DFT results

Crystal  Symmetry  Case  Theory  Thermoelectric power at 600 K and a carrier density of 1e+18 cm⁻³ [uV/K]  Thermoelectric power at 600 K and a carrier density of 1e+19 cm⁻³ [uV/K]  Thermoelectric power at 600 K and a carrier density of 1e+20 cm⁻³ [uV/K]  Thermoelectric power at 600 K and a carrier density of 1e+21 cm⁻³ [uV/K]
stannite CuZn2GaSe4  I-42m  holes  HSE06 + spin-orbit coupling  614  417  234  104